r²SCAN+rVV10 run on RbNaNbCl6 (space group P-31c) finished: conduction-band density-of-states effective mass = 3.3 m₀, CB effective density of states at 300 K = 1.5e+20 per cm³, energy offset of the next same-spin conduction band = 0.00 eV, ΔE from CBM to opposite-spin CBM = 0.44 eV, hole effective mass mp* = 8.3 m₀, mdh* = 3.9 m₀
r²SCAN+rVV10 run on CdTc2O8 (space group P-3m1) finished: conduction-band density-of-states effective mass = 12 m₀, CB effective density of states at 300 K = 1.1e+21 per cm³, energy distance from the lowest conduction band to the next = 0.00 eV, hole effective mass mp* = 4.1 m₀, mdh* = 14 m₀, effective valence band density of states (300 K) = 1.3e+21 per cm³
r²SCAN+rVV10 run on RbKTe (space group Pnma) finished: conduction-band density-of-states effective mass = 0.27 m₀, CB effective density of states at 300 K = 3.5e+18 per cm³, energy distance from the lowest conduction band to the next = 0.99 eV, hole effective mass mp* = 3.1 m₀, mdh* = 3.6 m₀, effective valence band density of states (300 K) = 1.7e+20 per cm³
r2SCAN meta-GGA run on ZrSi₂O₆ (space group C2/c) finished: conduction-band density-of-states effective mass = 16 m₀, CB effective density of states at 300 K = 1.6e+21 per cm³, energy distance from the lowest conduction band to the next = 0.00 eV, hole effective mass mp* = 4.0 m₀, mdh* = 7.5 m₀, effective valence band density of states (300 K) = 5.1e+20 per cm³